DFT results

| crystal | system | functional | remark | TS imaginary frequency (lower bound) [cm⁻¹] |
|---|---|---|---|---|
| bare (110) surface of GaAs | etch step PF3(g) → F (on 1 Ga) + PF2 (on 1 As) (PF3 breaking its P-F bond), cell area 1.35 nm² | r2SCAN+rVV10 | so low a frequency is only rough | 48 |